r2SCAN+rVV10//rev-vdW-DF2 run on the reaction cyclo[CH(O)CH2CH2CHCHCH2CH2CH]* + O* → cyclo[CCH2CH2CH(O)CHCH2CH2CH]* + OH* on Ru(0001) (remark: not checked against measurements) finished: ΔE of reaction with adsorbates at infinite separation = 0.31 eV
optB88-vdW//r2SCAN+rVV10 run on a-Al2O3 (7.2 OH/nm²), reaction O-H* + MoCp2H2 → O-MoH2(C5H5)* + CpH (MoCp2H2 = bis(cyclopentadienyl)dihydridomolybdenum) at a full inhibitor layer of aniline (bound by aniline + OH* → C6H6N* + H2O; 4.5 per nm²), 1.11 nm² supercell (remark: not checked against measurements; from a constrained structure, not a true saddle; one patch of a glass that a learned potential made; the slab has a lower form) finished: ΔETS (vs. separated reactants) = 7.26 eV, activation barrier from the adsorbed state = 7.91 eV, change in transition-state energy due to the inhibitor (inhibited − uninhibited, most favorable site on each) = 6.94 eV
LAK on r2SCAN geometries run on amorphous In-Ga-Zn oxide (In:Ga:Zn = 1:2:1), Zn atom (bonded to 4 O; to 5 O without the defect; 3.29 Å from the defect) at an O vacancy holding two H (charge 0; as two H on metals; the missing O was bonded to 1 In, 2 Ga and 1 Zn; nearest metals Zn at 1.9 Å, Ga at 2.0 Å, In at 2.2 Å, Ga at 3.0 Å and Ga at 3.2 Å) (remark: such values missed their lab check; a learned potential made the glass; includes a lasting rearrangement of the glass; the sign means little, as η is near 1) finished: ⁶⁷Zn quadrupole coupling constant (C_Q) = 20.8 MHz
r2SCAN+rVV10 run on RuO4 adsorbed on fluorinated monoclinic HfO2(001), with 7.6 bridging F per nm², coverage 0.95 per nm², intact (remark: one of several forms of this termination; the surface is metastable, as it has a lower form) finished: d_min(O_ads-Hf_surf) = 2.30 Å, largest Ru-O bond length change, adsorbed minus free molecule = 0.029 Å
ωB97M-V/C-PCM//B3LYP-D4 run on silicon nitride Si-N scission by HF2⁻ with NH4⁺ (aqueous, cluster model SiF3-NHSiH3), with 3 extra water molecules treated explicitly, 1 mol L⁻¹ preassembled etchant, via an associative pathway (remark: this method missed its lab check; the vibrations don't confirm a saddle) finished: Gibbs energy of activation Δ‡G for TS1 measured from the isolated reactants (formation of the Si-F bond, 25 °C) = 34.4 kJ/mol
transition-state theory on rev-vdW-DF2//r2SCAN+rVV10 run on a-TiO2 (4.1 OH/nm²), bis(ethylcyclopentadienyl)ruthenium adsorbed on a full inhibitor layer of bis(dimethylamino)dimethylsilane (bound by SiMe2(NMe2)2 + H* → SiC4H12N* + C2H7N; 2.0 per nm²), 1.46 nm² supercell (remark: not checked against measurements; one patch of a glass that a learned potential made; with estimated vibrations) finished: Arrhenius E_des for intact molecular desorption at 250 °C = 0.59 eV, log10 k_des (k_des in s⁻¹) for desorption of the intact molecule at 150 °C = 11.2, log10 k_des (k_des in s⁻¹) for desorption of the intact molecule at 250 °C = 12.6
optB86b-vdW on r2SCAN geometries run on RuAl (Pm-3m, cubic), Ti impurity, chemical-potential range limited by precipitation of the pure elements or by vacancies forming spontaneously, without other compounds as competing phases (remark: the same calculation in r2SCAN missed its lab check; this route is in doubt) finished: activation energy for Ru-vacancy-mediated diffusion at equilibrium under Ru-rich conditions, referenced to the most stable site = 5.56 eV, activation energy for Al-vacancy-mediated diffusion at equilibrium under Ru-rich conditions, referenced to the most stable site = 5.71 eV, activation energy for Ru-vacancy-mediated diffusion at equilibrium under Al-rich conditions, referenced to the most stable site = 2.37 eV, activation energy for Al-vacancy-mediated diffusion at equilibrium under Al-rich conditions, referenced to the most stable site = 7.55 eV
DFT (r2SCAN) run on In-Zn-O in the amorphous phase (In:Zn at. ratio 1:3), Zn atom (neighbours O at 1.97, 2.02 and 2.07 Å; H at 1.66 Å; nearest metal Zn at 2.60 Å; 1.66 Å from the defect) at interstitial H (charge -1; as H on metal; nearest metals Zn at 1.7 Å, Zn at 1.7 Å, Zn at 2.9 Å, In at 2.9 Å and Zn at 3.1 Å) (remark: such values missed their lab check; a learned potential made the glass; usually not the lowest form at this charge) finished: ⁶⁷Zn quadrupole coupling constant (C_Q) = 16.1 MHz, electric field gradient asymmetry parameter = 0.53
DFT (r2SCAN) run on amorphous In-Ga oxide (In:Ga = 1:2), O atom (bonded to 1 In and 3 Ga; 3.86 Å from the defect) at an O vacancy holding two H (charge +2; as one H on metal and a hydroxyl; the missing O was bonded to 1 In and 2 Ga; nearest metals Ga at 1.8 Å, In at 2.1 Å, Ga at 2.2 Å, In at 3.3 Å and Ga at 3.6 Å) (remark: such values missed their lab check; a learned potential made the glass; the structure isn't a minimum in HSE06) finished: nuclear quadrupole coupling constant C_Q of ¹⁷O = 4.41 MHz, electric field gradient asymmetry parameter = 0.46
harmonic transition-state theory on rev-vdW-DF2 run on CNC(CH3)(O)NC(ads) → CNC(CH3)NC(ads) + O(ads) on the Ni(111) surface (remark: this method missed its lab check on barriers) finished: log10 of the forward rate constant in s⁻¹ at 200 °C = 11.0, log10 of the forward rate constant in s⁻¹ at 300 °C = 11.3, log10 of the forward rate constant in s⁻¹ at 400 °C = 11.5, log10 of the reverse reaction rate per site in s⁻¹ at unit coverages and 300 °C = -1.2
DFT (r2SCAN) run on InGaZnO4 (amorphous), O atom (bonded to 2 In and 1 Zn; 3.33 Å from the defect) at interstitial H (charge -1; as H on metal; nearest metals In at 1.7 Å, Ga at 2.4 Å, In at 2.6 Å, In at 3.1 Å and In at 3.2 Å) (remark: not checked against measurements; a learned potential made the glass; usually not the lowest form at this charge; without the cell's charged background, about 0.2 eV higher per unit of positive charge; with the core hole its sign may differ) finished: O 1s XPS binding energy shift (initial-state approximation) referenced to the mean of all O sites in the defect-free film = -0.45 eV, ΔEB(O 1s, initial state) with respect to the same site in the defect-free cell = 0.10 eV
RPBE//r2SCAN+rVV10 run on (0001)-oriented β-Si3N4 covered by NH2 and NH species at respective areal densities of 6.0 and 6.0 per nm², etch step (*N)2(*NH)Si(OCH3) + HF(g) + H2O(g) → (*N)2(*NH)SiF + CH3OH(g) + H2O(g) (HF replacing OCH3, with H2O as the proton's relay), 1.50 nm² surface cell (remark: r2SCAN+rVV10 missed its lab check on barriers; a lower path may exist) finished: activation energy from the adsorbed state = 1.96 eV, transition state energy ETS referenced to the free reactants = 1.27 eV, reverse barrier height measured from the adsorbed product state = 2.30 eV